Simulation summary

harmonic transition-state theory on r2SCAN+rVV10//rev-vdW-DF2 run on reaction Ru(cod)(CO)3* → Ru(cyclo[CCH2CH2CHCHCH2CH2CH])(CO)3* + H* on Ru(0001) precovered with 10.1 H per nm², 1.59 nm² cell, cod: 1,5-cyclooctadiene (remark: the same calculation in rev-vdW-DF2 missed its lab check on clean surfaces' barriers; a bond is so stretched that an adsorbate may be little more than its pieces; a ligand is bound by another atom than usual; the barrier may be far too high, as the path may not begin at the reactant's lowest pose; the search may have missed a lower arrangement of the layer; only an estimate, as no saddle converged; may be too fast, as any rise to the separated fragments isn't counted) finished: base-10 logarithm of the forward reaction rate constant in s⁻¹ at 200 °C = 10.5, base-10 logarithm of the forward reaction rate constant in s⁻¹ at 300 °C = 10.9, base-10 logarithm of the forward reaction rate constant in s⁻¹ at 400 °C = 11.3
harmonic transition-state theory on optB88-vdW//rev-vdW-DF2 run on the reaction Rh(cyclo[CCHCHCHCH])(cod)* → Rh(cod)* + cyclo[CCHCHCHCH]* on Rh(111), cod: 1,5-cyclooctadiene (remark: the same calculation in rev-vdW-DF2 missed its lab check on barriers; an adsorbate's ring lies on the surface, and has nearly left its metal) finished: base-10 logarithm of the forward reaction rate constant in s⁻¹ at 200 °C = 6.2, base-10 logarithm of the forward reaction rate constant in s⁻¹ at 300 °C = 7.4, base-10 logarithm of the forward reaction rate constant in s⁻¹ at 400 °C = 8.3
harmonic transition-state theory on rev-vdW-DF2 run on splitting of surface-bound NiCl2 into surface-bound NiCl and Cl on the Al/Ni-terminated (110) face of NiAl already carrying 12.8 adsorbed aluminum atoms per square nanometer, lateral cell area: 0.94 nm² (remark: this method missed its lab check on clean surfaces' barriers; it may split as it lands) finished: base-10 logarithm of the forward reaction rate constant in s⁻¹ at 200 °C = 6.2, base-10 logarithm of the forward reaction rate constant in s⁻¹ at 300 °C = 7.3, base-10 logarithm of the forward reaction rate constant in s⁻¹ at 400 °C = 8.1
harmonic transition-state theory on optB88-vdW//rev-vdW-DF2 run on reaction Mo(N(CH3)2)4* → Mo(CH3NCH2)(N(CH3)2)3* + H* on Mo/Si-terminated tetragonal MoSi2(110) (remark: the same calculation in rev-vdW-DF2 missed its lab check on barriers) finished: base-10 logarithm of the forward reaction rate constant in s⁻¹ at 200 °C = 7.1, base-10 logarithm of the forward reaction rate constant in s⁻¹ at 300 °C = 8.2, base-10 logarithm of the forward reaction rate constant in s⁻¹ at 400 °C = 8.9, log10 of the reverse rate coefficient in s⁻¹ per surface site at 300 °C, for unit coverages of the reacting species = 6.3, log10 of the reaction probability per gas-surface collision at 300 °C = 0.0
harmonic transition-state theory on RPBE//rev-vdW-DF2 run on the reaction SiHI2* → SiHI* + I* on Si-terminated HfSi(210) (axes b < c < a) (remark: an adsorbate has partly split) finished: base-10 logarithm of the forward reaction rate constant in s⁻¹ at 200 °C = 10.5, base-10 logarithm of the forward reaction rate constant in s⁻¹ at 300 °C = 10.8, base-10 logarithm of the forward reaction rate constant in s⁻¹ at 400 °C = 11.0
harmonic transition-state theory on r2SCAN+rVV10//rev-vdW-DF2 run on CHCNH* → CHCN* + H* step on the (101) face of Al/Cu-terminated θ-CuAl2 (remark: the same calculation in rev-vdW-DF2 missed its lab check on barriers) finished: base-10 logarithm of the forward reaction rate constant in s⁻¹ at 200 °C = 2.2, base-10 logarithm of the forward reaction rate constant in s⁻¹ at 300 °C = 4.3, base-10 logarithm of the forward reaction rate constant in s⁻¹ at 400 °C = 5.8, log10 of the reverse rate coefficient in s⁻¹ per surface site at 300 °C, for unit coverages of the reacting species = 0.4
harmonic transition-state theory on rev-vdW-DF2 run on transfer of one chlorine atom from IrCl(CO)3* to the surface, leaving Ir(CO)3*, on Al/Ir-terminated IrAl(110) with Ir preadsorbed at an areal density of 15.6 nm⁻², lateral cell area: 1.02 nm² (remark: this method missed its lab check on clean surfaces' barriers; it may split as it lands; may be too fast, as any rise to the separated fragments isn't counted) finished: base-10 logarithm of the forward reaction rate constant in s⁻¹ at 200 °C = 11.4, base-10 logarithm of the forward reaction rate constant in s⁻¹ at 300 °C = 11.6, base-10 logarithm of the forward reaction rate constant in s⁻¹ at 400 °C = 11.8
harmonic transition-state theory on RPBE//rev-vdW-DF2 run on SiH2I2* → SiH2I* + I* on Si-terminated C54-TiSi2(111) with preadsorbed CH3CH(CH3)O at 4.4 nm⁻², lateral cell area: 1.36 nm² (remark: the surface itself rearranges; the layer rearranges into a lower form than its reference; an adsorbed state may be short-lived; the layer has a lower arrangement that the search missed; counts from the reactant's rearranged layer; the top may be too high, as its layer is in a higher form than the reactant's; the search may have missed a lower arrangement of the layer; getting through the layer probably has a higher barrier; no saddle, and the path may rise further; the reactant is unbound in this method, so this means little) finished: base-10 logarithm of the forward reaction rate constant in s⁻¹ at 200 °C = -13.5, base-10 logarithm of the forward reaction rate constant in s⁻¹ at 300 °C = -9.1, base-10 logarithm of the forward reaction rate constant in s⁻¹ at 400 °C = -6.1
harmonic transition-state theory on r2SCAN+rVV10//rev-vdW-DF2 run on reaction NiCp2* → Ni(Cp)* + (Cp)* on Ni(111) (remark: the same calculation in rev-vdW-DF2 missed its lab check on barriers; the path may rise further; only an estimate, as no saddle converged) finished: base-10 logarithm of the forward reaction rate constant in s⁻¹ at 200 °C = 7.4, base-10 logarithm of the forward reaction rate constant in s⁻¹ at 300 °C = 8.1, base-10 logarithm of the forward reaction rate constant in s⁻¹ at 400 °C = 8.7, log10 of the reverse rate coefficient in s⁻¹ per surface site at 300 °C, for unit coverages of the reacting species = -6.9, log10 of the reaction probability per gas-surface collision at 300 °C = 0.0
harmonic transition-state theory on r2SCAN+rVV10//rev-vdW-DF2 run on reaction MoO2(acac)2* → MoO2(acac)* + acac* on Mo(110) precovered with 9.1 CO per nm², 1.75 nm² cell, acac: acetylacetonate (remark: the same calculation in rev-vdW-DF2 missed its lab check on clean surfaces' barriers; DFT didn't follow the whole path; may be too fast, as any rise to the separated fragments isn't counted) finished: base-10 logarithm of the forward reaction rate constant in s⁻¹ at 200 °C = -2.8, base-10 logarithm of the forward reaction rate constant in s⁻¹ at 300 °C = 0.1, base-10 logarithm of the forward reaction rate constant in s⁻¹ at 400 °C = 2.1, log10 of the unblocked reaction probability per gas-surface encounter at 300 °C (no blocking by the layer) = 0.0
harmonic transition-state theory on r2SCAN+rVV10//rev-vdW-DF2 run on reaction Pt(MeCp)* + O* → Pt(cyclo[C(CH2)CHCHCHCH])* + OH* on Pt(111) (remark: the same calculation in rev-vdW-DF2 missed its lab check on barriers; the barrier may be too low, as DFT didn't follow the whole path) finished: log10(kf/s⁻¹) at 200 °C, per site at unit coverages = 2.6, log10(kf/s⁻¹) at 300 °C, per site at unit coverages = 4.3, log10(kf/s⁻¹) at 400 °C, per site at unit coverages = 5.5
harmonic transition-state theory on RPBE//rev-vdW-DF2 run on surface reaction Hf(NH2)Br3* + H* ⟶ Hf(NH2)Br2* + HBr* on the Hf/N-terminated HfN(100) slab (remark: a lower path, on which other bonds change too, may exist; freeing the products takes more than this barrier; a reactant or product has no intact minimum) finished: log10(kf/s⁻¹) at 200 °C, per site at unit coverages = -19.9, log10(kf/s⁻¹) at 300 °C, per site at unit coverages = -14.1, log10(kf/s⁻¹) at 400 °C, per site at unit coverages = -9.9
harmonic transition-state theory on RPBE//rev-vdW-DF2 run on the reaction Al(iPr-amd)(CH3)* → Al(iPr-amd)* + CH3* on Al/Cu-terminated η2-CuAl(001) (axes b < c < a), iPr-amd: N,N'-diisopropylacetamidinate (remark: the barrier may be far too high, as the path may not begin at the reactant's lowest pose) finished: base-10 logarithm of the forward reaction rate constant in s⁻¹ at 200 °C = 13.0, base-10 logarithm of the forward reaction rate constant in s⁻¹ at 300 °C = 13.1, base-10 logarithm of the forward reaction rate constant in s⁻¹ at 400 °C = 13.1, log10 of the reverse rate coefficient in s⁻¹ per surface site at 300 °C, for unit coverages of the reacting species = 11.7
harmonic transition-state theory on r2SCAN+rVV10//rev-vdW-DF2 run on the reaction Ni(CH2CHCH2)(Cp)* → Ni(CH2CHCH2)* + (Cp)* on Ni/Si-terminated NiSi(111) precovered with 1.7 CH2CHCH2 per nm², 1.16 nm² cell (remark: the same calculation in rev-vdW-DF2 missed its lab check on clean surfaces' barriers; no saddle, and the path may rise further; may be too fast, as any rise to the separated fragments isn't counted) finished: base-10 logarithm of the forward reaction rate constant in s⁻¹ at 200 °C = 8.9, base-10 logarithm of the forward reaction rate constant in s⁻¹ at 300 °C = 9.4, base-10 logarithm of the forward reaction rate constant in s⁻¹ at 400 °C = 9.7, log10 of the unblocked reaction probability per gas-surface encounter at 300 °C (no blocking by the layer) = 0.0
harmonic transition-state theory on r2SCAN+rVV10//rev-vdW-DF2 run on the reaction Ru(C6H6)(chd)* → Ru(cyclo[CCHCHCHCHCH])(chd)* + H* on Al-terminated RuAl(100) precovered with 14.9 Al per nm², 1.61 nm² cell, chd: 1,3-cyclohexadiene (remark: the same calculation in rev-vdW-DF2 missed its lab check on clean surfaces' barriers; the layer is metastable; may be too fast, as any rise to the separated fragments isn't counted) finished: base-10 logarithm of the forward reaction rate constant in s⁻¹ at 200 °C = 2.4, base-10 logarithm of the forward reaction rate constant in s⁻¹ at 300 °C = 4.1, base-10 logarithm of the forward reaction rate constant in s⁻¹ at 400 °C = 5.3, log10 of the reaction probability per gas-surface collision at 300 °C = -6.3
harmonic transition-state theory on RPBE//rev-vdW-DF2 run on HCN(a) → CN(a) + H(a) on the Ir(100) facet finished: base-10 logarithm of the forward reaction rate constant in s⁻¹ at 200 °C = 6.4, base-10 logarithm of the forward reaction rate constant in s⁻¹ at 300 °C = 7.6, base-10 logarithm of the forward reaction rate constant in s⁻¹ at 400 °C = 8.5, log10 of the reverse rate coefficient in s⁻¹ per surface site at 300 °C, for unit coverages of the reacting species = 6.5, log10 of the reaction probability per gas-surface collision at 300 °C = 0.0
harmonic transition-state theory on optB88-vdW//rev-vdW-DF2 run on reaction Ni(PF3)* → Ni* + PF3* on Ni-terminated δ-Ni2Si(100) (axes b < a < c) precovered with 1.9 PF3 per nm², lateral cell area: 1.05 nm² (remark: the same calculation in rev-vdW-DF2 missed its lab check on clean surfaces' barriers) finished: base-10 logarithm of the forward reaction rate constant in s⁻¹ at 200 °C = 3.1, base-10 logarithm of the forward reaction rate constant in s⁻¹ at 300 °C = 4.8, base-10 logarithm of the forward reaction rate constant in s⁻¹ at 400 °C = 5.9, log10 of the reverse rate coefficient in s⁻¹ per surface site at 300 °C, for unit coverages of the reacting species = 5.0
harmonic transition-state theory on RPBE//rev-vdW-DF2 run on elementary step MoO2Cl2* → MoO2Cl* + Cl* on the Si termination of Mo3Si(110) at 14.8 nm⁻² H precoverage, lateral cell area: 1.35 nm² (remark: the layer rearranges into a higher form than its reference, and a lower one may exist; an adsorbed state may be short-lived; may be too fast, as any rise to the separated fragments isn't counted) finished: base-10 logarithm of the forward reaction rate constant in s⁻¹ at 200 °C = 9.7, base-10 logarithm of the forward reaction rate constant in s⁻¹ at 300 °C = 10.2, base-10 logarithm of the forward reaction rate constant in s⁻¹ at 400 °C = 10.6
harmonic transition-state theory on RPBE//rev-vdW-DF2 run on the reaction Al(CH3)3I* + ZrI3* → Al(CH3)2I* + Zr(CH3)I3* on Al-terminated D023-ZrAl3(110) (remark: an adsorbate has partly split; the saddle is only one stage's, and another may be higher; the barrier may be too low, as DFT didn't follow the whole path; DFT didn't follow the whole path) finished: log10(kf/s⁻¹) at 200 °C, per site at unit coverages = 3.5, log10(kf/s⁻¹) at 300 °C, per site at unit coverages = 4.8, log10(kf/s⁻¹) at 400 °C, per site at unit coverages = 5.7
harmonic transition-state theory on RPBE//rev-vdW-DF2 run on reaction RuF5* → RuF4* + F* on Ru/Si-terminated CsCl-type RuSi(110) precovered with 4.1 I per nm², lateral cell area: 0.97 nm² (remark: the surface itself rearranges; an adsorbed state may be short-lived; it may split as it lands; the layer rearranges into a higher form than its reference, and a lower one may exist; no saddle, as the path falls straight to the products; may be too fast, as any rise to the separated fragments isn't counted) finished: base-10 logarithm of the forward reaction rate constant in s⁻¹ at 200 °C = 12.0, base-10 logarithm of the forward reaction rate constant in s⁻¹ at 300 °C = 12.2, base-10 logarithm of the forward reaction rate constant in s⁻¹ at 400 °C = 12.3
harmonic transition-state theory on optB88-vdW//rev-vdW-DF2 run on reaction TiCl(a) → Ti(a) + Cl(a) on Ti5Si3(0001) with a mixed Si/Ti termination (remark: the same calculation in rev-vdW-DF2 missed its lab check on barriers) finished: base-10 logarithm of the forward reaction rate constant in s⁻¹ at 200 °C = 7.8, base-10 logarithm of the forward reaction rate constant in s⁻¹ at 300 °C = 8.6, base-10 logarithm of the forward reaction rate constant in s⁻¹ at 400 °C = 9.2
harmonic transition-state theory on r2SCAN+rVV10//rev-vdW-DF2 run on Rh(cyclo[CCHCHCHCH])(CO)2* → Rh(CO)2* + cyclo[CCHCHCHCH]* on the Al/Rh-terminated RhAl(110) surface (remark: the same calculation in rev-vdW-DF2 missed its lab check on barriers; an adsorbate's ring lies on the surface, and has nearly left its metal; the barrier may be too low, as DFT didn't follow the whole path) finished: base-10 logarithm of the forward reaction rate constant in s⁻¹ at 200 °C = -1.4, base-10 logarithm of the forward reaction rate constant in s⁻¹ at 300 °C = 1.3, base-10 logarithm of the forward reaction rate constant in s⁻¹ at 400 °C = 3.2
harmonic transition-state theory on r2SCAN+rVV10//rev-vdW-DF2 run on surface step ScBr3* + H* → ScBr2* + HBr* on the Al/Sc-terminated Al3Sc(111) surface at a preadsorbed H coverage of 10.3 nm⁻², lateral cell area: 1.16 nm² (remark: the same calculation in rev-vdW-DF2 missed its lab check on clean surfaces' barriers; the layer rearranges into a higher form than its reference, and a lower one may exist; the path's real top is probably higher; only an estimate, as no saddle converged; may be too fast, as any rise to the separated fragments isn't counted) finished: log10(kf/s⁻¹) at 200 °C, per site at unit coverages = -13.2, log10(kf/s⁻¹) at 300 °C, per site at unit coverages = -8.4, log10(kf/s⁻¹) at 400 °C, per site at unit coverages = -5.1
harmonic transition-state theory on rev-vdW-DF2 run on reaction SiH3N(CH3)2* → N(CH3)2* + SiH3* on Co/Si-terminated CoSi(100) precovered with 8.5 Cl per nm², lateral cell area: 1.17 nm² (remark: this method missed its lab check on clean surfaces' barriers; the surface itself rearranges; the layer rearranges into a higher form than its reference, and a lower one may exist; a lower path, on which other bonds change too, may exist; only an estimate, as no saddle converged; may be too fast, as any rise to the separated fragments isn't counted) finished: base-10 logarithm of the forward reaction rate constant in s⁻¹ at 200 °C = -28.4, base-10 logarithm of the forward reaction rate constant in s⁻¹ at 300 °C = -21.8, base-10 logarithm of the forward reaction rate constant in s⁻¹ at 400 °C = -17.2, log10 of the unblocked reaction probability per gas-surface encounter at 300 °C (no blocking by the layer) = -34.8
harmonic transition-state theory on optB88-vdW//rev-vdW-DF2 run on the reaction CH3C(CH)NCCHN* → CH2C(CH)NCCHN* + H* on Co/Si-terminated CoSi2(110) (remark: the same calculation in rev-vdW-DF2 missed its lab check on barriers) finished: base-10 logarithm of the forward reaction rate constant in s⁻¹ at 200 °C = 2.7, base-10 logarithm of the forward reaction rate constant in s⁻¹ at 300 °C = 4.3, base-10 logarithm of the forward reaction rate constant in s⁻¹ at 400 °C = 5.4, log10 of the reverse rate coefficient in s⁻¹ per surface site at 300 °C, for unit coverages of the reacting species = 9.1
harmonic transition-state theory on rev-vdW-DF2 run on reaction NiCl2* + Si* -> NiCl* + SiCl* on silicon-terminated NiSi2(111) precovered with 15.6 Si/nm², lateral cell area: 1.15 nm² (remark: this method missed its lab check on clean surfaces' barriers; an adsorbed state may be short-lived; it may split as it lands; the surface itself rearranges; a lower path, on which other bonds change too, may exist; the path may rise further; only an estimate, as no saddle converged) finished: log10(kf/s⁻¹) at 200 °C, per site at unit coverages = 7.9, log10(kf/s⁻¹) at 300 °C, per site at unit coverages = 8.7, log10(kf/s⁻¹) at 400 °C, per site at unit coverages = 9.3